Computed values

formula, symmetry, case, method, remark, result
additional O atom in a-Ni55W45, -, "single-cell result, rate-determining transition state of the easiest path percolating through the periodic cell, local environment Ni 1.85, W 2.01, W 2.10, W 2.25 Å, without zero-point energy", RPBE on rescaled r2SCAN geometries, "not checked against measurements; a cell of the glass isn't fully settled; the settled glass's own saddles weren't calculated, which makes the barrier unsure; for H in metallic glasses such barriers are mostly above the measured ones; a learned potential made the glass", activation energy for permeation per atom relative to triplet O2 gas 0.01 eV
initially unpassivated rhodium (100) surface with bromine adsorbed to an areal density of 10.5 atoms/nm², -, A = 1.15 nm² per surface cell, r2SCAN+rVV10, "a rebuilt layer, which a real surface needn't reach; its electronic state is in doubt; r2SCAN+rVV10's magnetism here may be an artefact", "mean q_Bader(Rh) before modification, lifted surface Rh bonded to 5 added Br atoms -0.04 e; post-modification mean Bader charge, lifted surface Rh bonded to 5 added Br 0.70 e"
Al2O3/Al0.25Ga0.75N(0001) stack, -, added F atom (bonded to 1 Al at 1.79 Å and 1 Ga at 1.92 Å with an angle of 164°; 0.6 Å into the Al0.25Ga0.75N from the interface at the Ga face (0001) of Al0.25Ga0.75N) at an N vacancy with added F (charge 0; 0.6 Å into the Al0.25Ga0.75N from the interface at the Ga face (0001) of Al0.25Ga0.75N) in a stack, PBEsol ΔSCF on HSE06 geometries, atoms' shifts narrowly missed their lab check; one small model of the interface; the glass has partly ordered, "fluorine 1s core-electron binding energy (ref. Al0.25Ga0.75N VBM, single-line experimental calibration) 684.67 eV"
an extra W atom in amorphous Cu50Zr50, -, "relaxed from the largest voids, mean over sites", RPBE on r2SCAN geometries, not checked against measurements; a learned potential made the glass, solution energy referenced to bulk W 1.15 eV
Si(100)-(2×1):H with one H bonded to each Si of every dimer, -, "band of the rock of BH2 bonded to B (mixed with the wag of H bonded to two B; one mode per cell) at the reacting site after the step Si-H* + B2H6 → Si-B2H5* + H2, A_cell = 1.2 nm²", rev-vdW-DF2, the product may have lower forms, harmonic frequency 871 cm-1
fluorinated m-HfO2(-111) with 18.3 F/nm², -, "reaction Hf* + 4 F* + CO(g) → Hf vacancy + HfF4(CO)(g) at a top Hf atom (originally bonded to 6 F; already out on the surface, 6.3 Å from its lattice site), reconstructed surface, 1.31 nm² cell", HSE06-D3(BJ)//r2SCAN+rVV10, "not checked against measurements; the surface has many rebuilt forms, and lower ones may exist; the surface is metastable, as it has a lower form", overall reaction energy per removed atom 2.15 eV
a-In–Ga–Zn–O with cation ratio In:Ga:Zn = 1:3:6, -, "O atom (bonded to 1 In and 3 Zn; to 1 In, 1 Ga and 2 Zn without the defect; 3.60 Å from the defect) at an O vacancy (charge 0; the missing O was bonded to 2 Ga and 1 Zn; nearest metals Ga at 1.0 Å, Ga at 2.0 Å, Zn at 2.4 Å, Zn at 3.1 Å and Zn at 3.6 Å)", r2SCAN, "such values missed their lab check; a learned potential made the glass; the sign means little, as η is near 1", ¹⁷O quadrupole coupling constant (C_Q) -1.79 MHz; η_Q 0.92
H loss from SiH3N(CH3)2* to give SiH2N(CH3)2* and H* on the Si-terminated (112) facet of tetragonal-phase WSi2 already carrying 8.0 Cl adatoms per nm², -, lateral cell area: 1.24 nm², rev-vdW-DF2, the layer has a lower arrangement that the search missed; the surface itself rearranges; may include a further rebuilding of the surface, "breaking Si-H bond distance at the TS 2.38 Å; rigid-slab imaginary frequency at the first-order saddle point, given as a positive number 503 cm-1; q_ads(TS), net Bader charge -0.06 e; ZPE correction to the forward barrier -0.03 eV"
CoSi, #198, "freestanding 0.76 nm (111) film, 12 atomic layers, inequivalent faces, top face Co-terminated and cut 0.71 Å above the next Si layer, with an ordered F overlayer of 3 atoms/nm² on the top face", r2SCAN, "not checked against measurements; magnetic here, unlike the bulk, perhaps spuriously", "adsorption energy per F atom relative to ½ F2 (negative = bound, no ZPE) -3.93 eV"
"fluorinated anatase TiO2(101), with 5.2 terminal F and 5.2 bridging F per nm²", -, "recoil ejection of O from the surface, PKA: O with 3 O–Ti bonds to the surface, depth from topmost atom: 1.99 Å, direction: outward normal, cell: 1.16 nm², temperature: 0 K", r2SCAN, not checked against measurements, rigid dissociation energy for loss of neutral O (no atoms relaxed) 8.56 eV
Zn4SeS3, P-43m, "C on S's site, an ordered alloy", r2SCAN with HSE06 band edges, a charge may not be stable; the host's gap may be too narrow, (+2/+3) CTL above the VBM 0.19 eV; (+2/+3) CTL below the CBM 2.84 eV; (0/+2) CTL above the VBM 0.26 eV; (0/+2) CTL below the CBM 2.77 eV
"Ge(100)-(2×1), with one Br on each dimer atom", -, "etch step (*Ge)GeBr3 + HBr(g) → *GeH + GeBr4(g) (HBr breaking the last Ge-Ge back bond; once the site has reacted with 2 Br2), 1.28 nm² cell", r2SCAN+rVV10, includes the strain of a crowded layer; may include the relief of strain in an etched pit; other bonds change too, "outward surface dipole change per cell from before to after the step, with any gas-phase product removed 0.13 e Å"
HfB2, #191, "vacancy-mediated migration of cobalt, occupying the Hf lattice site, associated with a missing Hf atom", PBEsol on r2SCAN geometries, not checked against measurements; an upper bound; activation energies built on it missed their lab check, "E_m in the (001) plane 4.74 eV; highest saddle-point energy for solute jumps, relative to the most stable solute–vacancy pair 1.52 eV"
reaction of adsorbed MoI4 with adsorbed Si to give adsorbed MoI3 and adsorbed SiI on Mo(110) pre-covered with 10.7 Si atoms per nm², -, lateral cell area: 1.12 nm², harmonic transition-state theory on rev-vdW-DF2, "this method missed its lab check on clean surfaces' barriers; an adsorbed state may be short-lived; a lower path, on which other bonds change too, may exist; may be too fast, as any rise to the separated fragments isn't counted", "200 °C forward rate constant per site at unit coverages, log10(k/s⁻¹) 5.5; 300 °C forward rate constant per site at unit coverages, log10(k/s⁻¹) 6.6; 400 °C forward rate constant per site at unit coverages, log10(k/s⁻¹) 7.5"
In on Hf's site near the interface of amorphous HfO2 on amorphous In3GaZn2O8, -, "2.1 Å into the amorphous HfO2 from interface 1, at a site bonded to 8 O", TASK, one site in one model; one charge is only metastable; involves a charge at which the stack's own anions bond to each other; the same calculation in HSE06 missed its lab check, Fermi level above the amorphous In3GaZn2O8 VBM at which charge states +1 and -1 have equal formation energy -0.13 eV
gas-phase DI process e⁻ + Cr(C6H6)(CO)3 → 2e⁻ + Cr(C6H6)(CO)2⁺ + CO, -, -, ωB97M-V//ωB97X-D3(BJ), not checked against measurements; far from the other functionals; the double hybrid and the other functionals disagree, thermodynamic threshold energy at 0 K 7.68 eV